{"formula": "pyridine adsorbed on α-quartz SiO2(0001) with 9.7 geminal silanols per nm²", "case": "molecularly adsorbed at 0.70 per nm²", "xc": "r2SCAN+rVV10", "E_def,surf [eV]": 0.33, "distortion energy of the adsorbate, E_dist,ads [eV]": 0.01, "interaction energy of the deformed adsorbate and surface [eV]": -1.02, "Ec^nl contribution to E_ads [eV]": -0.24}
{"formula": "MoO₂Cl₂ on clean monoclinic HfO₂(001)", "case": "molecularly adsorbed at 0.95 per nm²", "xc": "r2SCAN+rVV10", "remark": "partly dissociated, with a bond stretched by over 18%; the surface is metastable, as it has a lower form; at best metastable, as a reacted form is lower in r2SCAN+rVV10; a bond of the surface opens", "E_def,surf [eV]": 2.35, "distortion energy of the adsorbate, E_dist,ads [eV]": 2.62, "interaction energy of the deformed adsorbate and surface [eV]": -8.89, "Ec^nl contribution to E_ads [eV]": -0.48, "change in vibrational zero-point energy (ZPE) due to adsorption [eV]": 0.04, "highest adsorbate harmonic frequency [cm^-1]": 1025}
{"formula": "N₂H₄ on Si(100)-(2×1) with each dimer atom capped by a single Cl", "case": "molecularly adsorbed at 0.85 per nm²", "xc": "r2SCAN+rVV10", "E_def,surf [eV]": 1.47, "distortion energy of the adsorbate, E_dist,ads [eV]": 0.15, "interaction energy of the deformed adsorbate and surface [eV]": -2.02, "Ec^nl contribution to E_ads [eV]": -0.28, "change in vibrational zero-point energy (ZPE) due to adsorption [eV]": 0.11, "highest adsorbate harmonic frequency [cm^-1]": 3506}
{"formula": "adsorbed H₂O on a hydroxylated α-Al₂O₃(0001) slab with 5.1 terminal OH and 5.1 bridging OH per square nanometre", "case": "molecularly adsorbed at 0.73 per nm²", "xc": "r2SCAN+rVV10", "E_def,surf [eV]": 0.27, "distortion energy of the adsorbate, E_dist,ads [eV]": 0.06, "interaction energy of the deformed adsorbate and surface [eV]": -1.37, "Ec^nl contribution to E_ads [eV]": -0.13, "change in vibrational zero-point energy (ZPE) due to adsorption [eV]": 0.13, "highest adsorbate harmonic frequency [cm^-1]": 3538}